First-principles data

At the DD-RSH-CAM level, interstitial Cl in Dy2O3 in Ia-3 (remark: the guest may have taken a host atom's site) shows a nearest-neighbour distance dNN of Cl (neighbour: Dy), charge 0 of 2.45 Å and a nearest-neighbour distance dNN of Cl (neighbour: Dy), charge -1 of 2.44 Å.